Computed values

According to DFT (PBEsol), a (112)-oriented surface of orthorhombic Sc3Zn2Al6Ge (space group Pmmm, No. 47) has an E_vac − E_F of 4.1 eV.
According to HSE06 hybrid DFT, SnF3 (space group R-3) has a calculated E_g of 5.5 eV.
At the DFT (PBEsol) level, rhombohedral Sc3Nb4C3N4 (space group R-3m, No. 166) shows an atomic volume of 11 Å3/atom.
According to r2SCAN+rVV10, orthorhombic Zn2AuAlTe4 (space group Pmn2_1, No. 31) has an atomic volume of 29 Å3/atom.